{"compound": "orthorhombic tantalum nickel selenide", "method": "PBE+D3(BJ)", "average volume per atom [A^3/atom]": 21}